{"formula": "Zr2Cu3", "sg": "P4/nmm", "xc": "r2SCAN meta-GGA", "shortest Cu–Cu distance [Å]": 2.62, "nearest-neighbour Zr–Cu distance [Å]": 2.71}
{"formula": "Ca4CuAu", "sg": "C2/c", "xc": "r2SCAN meta-GGA", "ε_2^inter(3 eV)": 2.5, "ε_2^inter(5 eV)": 3.5}
{"formula": "Ca3GaSb3", "sg": "Cmce", "xc": "r2SCAN+rVV10", "V/N [Å3/atom]": 29.9}
{"formula": "In3SnBi2", "sg": "C2/c", "xc": "r2SCAN+rVV10", "ε_2^inter(3 eV)": 13, "ε_2^inter(5 eV)": 2.4}
{"formula": "Ra4ZrRu3O12", "sg": "R-3m", "xc": "r2SCAN meta-GGA", "VB1–VB2 splitting in the spin channel of the VBM [eV]": 0.00}
{"formula": "Ti5AgSb3", "sg": "P63/mcm", "xc": "r2SCAN meta-GGA", "elastic constant C11 [GPa]": 210, "elastic constant C12 [GPa]": 90.6, "elastic constant C13 [GPa]": 49.0, "elastic constant C33 [GPa]": 210, "elastic constant C44 [GPa]": 51.4}
{"formula": "FeNbMoO6", "sg": "P42nm", "xc": "r2SCAN+U", "band-gap shift per unit pressure [meV/GPa]": -17.6, "calculated dE_g/d ln V [eV]": 3.48, "calculated volume deformation potential of the minimum direct band gap [eV]": 3.46, "log-log slope of magnetic moment versus volume": 0.22, "bulk modulus −V(∂P/∂V) [GPa]": 198}
{"formula": "Rb2MnS3", "sg": "Cmce", "xc": "r2SCAN+rVV10", "electron effective mass for density of states calculations [m₀]": 0.48, "conduction band effective density of states N_c at 300 K [cm⁻³]": 8.5e+18, "energy separation to the next conduction band of the same spin [eV]": 0.09, "ΔE from CBM to opposite-spin CBM [eV]": 1.08, "valence-band hole effective mass [m₀]": 2.4, "m_dh* [m₀]": 2.5}